We ran SCAN on face-centered cubic Pt and found that its m_spin(Pt) is 0.29 Bohr magnetons.